Simulation summary

SrZnC2N4 (P21/m), S-on-N substitution (site 2 of 3), 1-in-16 replacement
functional: HSE06
lattice constant a: 3.672 Å
lattice constant b: 6.502 Å
lattice constant c: 10.15 Å
mean distance from the doped site to its nearest neighbour: 1.691 Å
change in volume per atom: 2.315 %

(100) Fe3Al2 surface (Fdd2), d_slab = 8.6 Å
functional: PBEsol
remark: doubtful: the cells may differ in a second way, such as a distortion that only some of them made, so their differences needn't come from the stated change
density of states within about 0.2 eV of the Fermi level: 0.917 states/eV per atom
spin polarisation near the Fermi level: -30.30 %
largest spin moment on one atom: 2.194 μB

(11-20) SnGe3S2Se2 surface (R3m), d_slab = 3.9 Å
functional: PBEsol
electron affinity: 3.8 eV

Sc9ZrIn2 (P4/mmm), Hf-on-Sc substitution (site 1 of 4), 1-in-18 replacement
functional: r2SCAN
substitution energy: 0.0 eV

Y3Co2Ni (P4/mmm)
functional: PBEsol
volume: 18 Å³ per atom

(110) WPd8 surface (I4/mmm), d_slab = 5.8 Å
functional: r2SCAN
surface energy: 1.6 J/m²

BeHgZnTe3 (Imm2)
functional: LDA
mean electron mass: 0.07 electron masses

Cs3SbTe3 (R3m), Pb substituting for Sb, 1 in 4
functional: r2SCAN
lattice constant a: 12.29 Å
lattice constant c: 7.845 Å
mean distance from the doped site to its 3 nearest neighbours: 2.892 Å
change in volume per atom: 0.755 %

TiAu12Ag3 (P4/mmm), neutral Ag vacancy (site 1 of 2), 32-site supercell, all Δμ = 0 relative to the elemental phases
functional: PBEsol
defect formation energy: 0.8 eV

(100) UNCl surface (P4/nmm), d_slab = 15.3 Å
functional: PBEsol
remark: doubtful
work function: 3.1 eV

Y3Se2 (R-3c)
functional: r2SCAN+D3(BJ)-ATM
energy of formation: -1.5 eV per atom

HfNiCuIn (F-43m)
functional: r2SCAN
lattice constant a: 6.279 Å

Zr3Ir2RhAl3 (P31m), neutral Al antisite on the Ir site, 27-site supercell, all Δμ = 0 relative to the elemental phases
functional: TM
remark: doubtful: it includes the strain energy of another functional's geometry
defect formation energy: 1.1 eV

Y5NiSe4 (I4/m), (110) surface, 12.6 Å film
functional: HSE06
work function: 3.1 eV

(110) Y3Pt2Ni surface (P4/mmm), d_slab = 12.1 Å
functional: r2SCAN
density of states within about 0.2 eV of the Fermi level: 0.623 states/eV per atom

(10-10) NiAs-type AlP surface, d_slab = 9.3 Å
functional: PBEsol
work function: 5.7 eV

CoNi2Pd4Sb (P4/mmm)
functional: SOGGA11
density of states within about 0.4 eV of the Fermi level: 1.203 states/eV per atom
spin polarisation near the Fermi level: -54.49 %
largest spin moment on one atom: 2.016 μB

Y3NiAl3Ge2 (P31m)
functional: r2SCAN
density of states within about 0.4 eV of the Fermi level: 0.431 states/eV per atom

Pt5Pd3 (R-3m), Ni substituting for Pd, 1 in 12
functional: r2SCAN
remark: doubtful
substitution energy: -0.4 eV

Hg10SSeTe8 (P1), P-on-Te substitution (site 7 of 8), 1-in-16 replacement
functional: PBEsol
substitution energy: 0.8 eV

(11-20) PdCo2NiGe2 surface (P3m1), d_slab = 4.0 Å
functional: optB86b-vdW
remark: doubtful: it includes the strain energy of another functional's geometry
surface energy: 1.7 J/m²

Ti3SnC (C2/m), V substituting for Ti (site 2 of 2), 1 in 18
functional: PBEsol
density of states within about 0.4 eV of the Fermi level: 0.980 states/eV per atom

Y3IrPd2Al3 (P-62m)
functional: PET-OMAD-S (machine-learned potential)
lowest optical phonon at the zone centre (negative if imaginary): 87.21 cm⁻¹

MgAl2GeO6 (C2/c)
functional: r2SCAN
mean electron mass: 0.44 electron masses

Li2OsCl6 (R-3)
functional: r2SCAN
net moment: 0.2 μB per atom

ZrCl2I2 (P2/c), Br-on-Cl substitution, 1-in-12 replacement
functional: MACE-MPA-0+D3(BJ) (machine-learned potential)
substitution energy: 0.4 eV

(100) Sr8Ca surface (I4/mmm), d_slab = 12.4 Å
functional: PBEsol
remark: doubtful
density of states within about 0.2 eV of the Fermi level: 1.492 states/eV per atom

Ga4AlSb5 (I-4)
functional: PET-OMAD-S (machine-learned potential)
elastic constant C44: 35.54 GPa
Poisson's ratio (Hill average): 0.266
Vickers hardness (empirical estimate): 4.071 GPa
longitudinal speed of sound in a polycrystal: 3.990 km/s
transverse speed of sound in a polycrystal: 2.255 km/s
elastic Debye temperature: 244.0 K

beta-OsP4 (P-1)
functional: PBEsol
volume: 15 Å³ per atom

Zr2Zn3Al3 (Pmmm), Ti-on-Zr substitution, 1-in-8 replacement
functional: r2SCAN+SOC
remark: doubtful: it includes the strain energy of another functional's geometry
substitution energy: 0.5 eV

Ag3MnP2O8 (P-1), neutral O self-interstitial, cell size N_atoms = 42
functional: HSE06
largest shift of a host atom: 0.401 Å

Sr2IrPt3Al4 (C222), Ag-on-Pt substitution (4-fold site), 1-in-9 replacement
functional: LDA
remark: doubtful: it includes the strain energy of another functional's geometry
substitution energy: 1.8 eV